Computed values

ordered SnSe0.25S0.75 (Cm, No. 8) by LAK (remark: doubtful: it includes the strain energy of another functional's geometry) -> SnS–SnSe mixing energy (P21/m endmembers as reference) 0.917 meV atom⁻¹